Computed values

Task: estimate the PBE result for CaMg<sub>7</sub>Si<sub>4</sub> (space group P-43m).
Answer: mass density 1.980 g/cm^3, average nearest-neighbour interatomic distance 2.779 angstrom, cell parameter a 6.467 angstrom, mean nearest-neighbour (NN) distance of magnesium for a coordination number of 4 2.792 angstrom and mean nearest-neighbour (NN) distance of calcium for a coordination number of 4 2.864 angstrom

Q: What does LDA give for a neutral missing Si atom (v<sub>Si</sub>) (next to 3 Mo, 5 Si and 2 W) in WMoSi<sub>4</sub> (space group Cmmm) (48-atom host supercell)?
A: The density of states within about 0.4 eV of the Fermi energy is 0.250 states/eV per atom.

Q: What does rev-vdW-DF2 give for an In<sub>2</sub>PSb(11-20) slab (space group R-3m) (film thickness 8.0 Å)?
A: The WF is 4.35 eV.

Task: estimate the revPBE result for a NiSiAs(110) slab (space group F-43m) (film thickness 3.9 Å).
Answer: density of states within about 0.2 eV of the Fermi energy 0.687 states/eV per atom

Q: What does PBEsol give for Mg<sub>14</sub>SiGeN<sub>12</sub> (space group I222) (remark: doubtful: it includes the strain energy of another functional's geometry)?
A: The ΔE<sub>f</sub> is -0.80 eV/atom.

Q: What does PBE give for Mn2NiZn (space group P4/mmm)?
A: The net magnetization is 1.83 μB per atom.

Q: What does PBE give for a ZnO(10-10) slab (film thickness 5.7 Å)?
A: The surface energy γ is 0.78 J/m^2.

Q: What does r²SCAN give for Ti<sub>3</sub>CrN<sub>4</sub> (space group P4/mmm)?
A: The density of states within about 0.4 eV of the Fermi energy is 0.369 states/eV per atom, the spin polarisation near the Fermi level is 1.93 % and the maximum atom-resolved spin moment is 2.699 Bohr magnetons.

Q: What does PBEsol give for Si4GeC3 (space group P-43m)?
A: The highest Γ-point phonon frequency of the simulation cell is 650.3 cm⁻¹ and the E<sub>mix</sub> (ref. SiC and SiGe, both F-43m) is 388.9 meV atom⁻¹.

Task: estimate the PET-OMAD-S (machine-learned potential) result for ScInN2 (space group Pmmn).
Answer: G<sub>VRH</sub> 106.3 GPa, Young's modulus E in the Hill approximation 265.8 GPa, Voigt-Reuss-Hill Poisson ratio ν<sub>VRH</sub> 0.250, polycrystalline longitudinal sound velocity 6.963 km s⁻¹, transverse elastic wave velocity in the polycrystal 4.020 km s⁻¹ and Debye temperature from elastic constants 582.8 K

Q: What does PBEsol+D3(BJ) give for a N substitutional on O (N<sub>O</sub>) (4-fold site) in Na<sub>2</sub>Zn<sub>2</sub>O<sub>3</sub> (space group P4<sub>3</sub>2<sub>1</sub>2) (1-in-12 replacement) (remark: doubtful: differences from other cells or methods may come from unequal k-meshes, smearings or other settings)?
A: The maximum atom-resolved spin moment is 0.779 Bohr magnetons.

Q: What does PBE0 give for a Sn substitutional on Ga (Sn<sub>Ga</sub>) in InGaSeTe (space group P-6m2) (-0.5% biaxial strain in the (0001) plane (indexed on the ordered cell), 1 in 8)?
A: The computed energy separation between the highest filled and lowest empty states is 0.000 eV.